Calculated properties

Formula  Space group  Functional  Result
monoclinic CaLaCrTiO6  No. 7  r2SCAN+U  electron occupation of the 5d subshell per lanthanum atom 1.2; centroid of the occupied La 5d PDOS (E_VBM = 0) -3.67 eV; electron occupation of the 4f subshell per lanthanum atom 0.2; centroid of the occupied La 4f PDOS (E_VBM = 0) -2.60 eV; electron occupation of the 3d subshell per chromium atom 4.1; centroid of the occupied Cr 3d PDOS (E_VBM = 0) -2.33 eV
triclinic Ba2GdGaS5  No. 2  r2SCAN+rVV10  electron occupation of the 5p subshell per barium atom 6.0; centroid of the occupied Ba 5p PDOS (E_VBM = 0) -11.82 eV; electron occupation of the 5d subshell per gadolinium atom 1.8; electron occupation of the 4f subshell per gadolinium atom 7.1; centroid of the occupied Gd 4f PDOS (E_VBM = 0) -3.92 eV; electron occupation of the 4s subshell per gallium atom 0.9
orthorhombic Mg4Co  No. 72  r2SCAN meta-GGA  electron occupation of the 3d subshell per cobalt atom 8.1; E_F-referenced center of mass of the occupied Co 3d partial DOS -2.05 eV
rhombohedral La3Pt4  No. 148  r2SCAN meta-GGA  electron occupation of the 5d subshell per lanthanum atom 2.0; E_F-referenced center of mass of the occupied La 5d partial DOS -3.15 eV; electron occupation of the 4f subshell per lanthanum atom 0.2; E_F-referenced center of mass of the occupied La 4f partial DOS -2.62 eV; electron occupation of the 5d subshell per platinum atom 9.0; E_F-referenced center of mass of the occupied Pt 5d partial DOS -3.18 eV
EuCu(CO3)2  C2/c  r2SCAN+U  electron occupation of the 2p subshell per carbon atom 1.4; E_F-referenced center of mass of the occupied C 2p partial DOS -7.79 eV; electron occupation of the 2p subshell per oxygen atom 4.7; E_F-referenced center of mass of the occupied O 2p partial DOS -4.99 eV
orthorhombic NpFeC2  No. 38  r2SCAN meta-GGA  electron occupation of the 6d subshell per neptunium atom 2.3; E_F-referenced center of mass of the occupied Np 6d partial DOS -3.97 eV; electron occupation of the 5f subshell per neptunium atom 4.0; E_F-referenced center of mass of the occupied Np 5f partial DOS -1.05 eV; electron occupation of the 3d subshell per iron atom 6.6; E_F-referenced center of mass of the occupied Fe 3d partial DOS -2.57 eV
tetragonal LuCmV2O8  No. 119  r2SCAN meta-GGA  Cm 5f orbital occupancy per atom 7.1; occupied Cm 5f band center relative to the VBM -0.46 eV; electron occupation of the 3d subshell per vanadium atom 2.9; centroid of the occupied V 3d PDOS (E_VBM = 0) -3.94 eV; electron occupation of the 2p subshell per oxygen atom 4.8; centroid of the occupied O 2p PDOS (E_VBM = 0) -2.92 eV
orthorhombic CaZrS3  No. 62  r2SCAN meta-GGA  electron occupation of the 4d subshell per zirconium atom 2.6; electron occupation of the 3p subshell per sulfur atom 4.9; centroid of the occupied S 3p PDOS (E_VBM = 0) -2.33 eV
orthorhombic RhIrGe2  No. 31  r2SCAN meta-GGA  electron occupation of the 4p subshell per germanium atom 2.6; E_F-referenced center of mass of the occupied Ge 4p partial DOS -3.98 eV
Mo2IrB2  Immm  r2SCAN meta-GGA  electron occupation of the 4d subshell per molybdenum atom 5.1; E_F-referenced center of mass of the occupied Mo 4d partial DOS -3.44 eV; electron occupation of the 5d subshell per iridium atom 7.7; E_F-referenced center of mass of the occupied Ir 5d partial DOS -4.31 eV; electron occupation of the 2p subshell per boron atom 2.5; E_F-referenced center of mass of the occupied B 2p partial DOS -5.22 eV
monoclinic Rb3GaO3  No. 12  r2SCAN meta-GGA  electron occupation of the 4p subshell per rubidium atom 5.9; centroid of the occupied Rb 4p PDOS (E_VBM = 0) -10.13 eV; electron occupation of the 4s subshell per gallium atom 0.6; centroid of the occupied Ga 4s PDOS (E_VBM = 0) -5.37 eV; electron occupation of the 4p subshell per gallium atom 0.8; centroid of the occupied Ga 4p PDOS (E_VBM = 0) -2.16 eV
Ni3Sb4O6F6  I-43m  r2SCAN+U  electron occupation of the 3d subshell per nickel atom 8.2; centroid of the occupied Ni 3d PDOS (E_VBM = 0) -1.80 eV; electron occupation of the 5s subshell per antimony atom 1.5; centroid of the occupied Sb 5s PDOS (E_VBM = 0) -5.40 eV; electron occupation of the 5p subshell per antimony atom 1.5; centroid of the occupied Sb 5p PDOS (E_VBM = 0) -2.97 eV
NbRh2Au  P4/mmm  r2SCAN meta-GGA  electron occupation of the 4d subshell per niobium atom 4.0; E_F-referenced center of mass of the occupied Nb 4d partial DOS -3.72 eV; electron occupation of the 4d subshell per rhodium atom 8.3; E_F-referenced center of mass of the occupied Rh 4d partial DOS -3.06 eV; electron occupation of the 5d subshell per gold atom 9.5; E_F-referenced center of mass of the occupied Au 5d partial DOS -5.72 eV
monoclinic C4H12F10N2Th2  No. 14  r2SCAN+rVV10  electron occupation of the 2p subshell per nitrogen atom 3.8; centroid of the occupied N 2p PDOS (E_VBM = 0) -5.54 eV; electron occupation of the 1s subshell per hydrogen atom 0.6; centroid of the occupied H 1s PDOS (E_VBM = 0) -4.40 eV; electron occupation of the 6d subshell per thorium atom 1.1; centroid of the occupied Th 6d PDOS (E_VBM = 0) -2.49 eV
monoclinic LaGaZrO5  No. 15  r2SCAN meta-GGA  electron occupation of the 5d subshell per lanthanum atom 1.0; centroid of the occupied La 5d PDOS (E_VBM = 0) -2.13 eV; electron occupation of the 4f subshell per lanthanum atom 0.2; centroid of the occupied La 4f PDOS (E_VBM = 0) -1.22 eV; electron occupation of the 4s subshell per gallium atom 0.5; centroid of the occupied Ga 4s PDOS (E_VBM = 0) -4.99 eV
MnPt5Cu4  Pmma  r2SCAN meta-GGA  electron occupation of the 3d subshell per manganese atom 5.5; E_F-referenced center of mass of the occupied Mn 3d partial DOS -2.99 eV; electron occupation of the 5d subshell per platinum atom 9.2; E_F-referenced center of mass of the occupied Pt 5d partial DOS -3.11 eV; electron occupation of the 3d subshell per copper atom 9.7; E_F-referenced center of mass of the occupied Cu 3d partial DOS -2.32 eV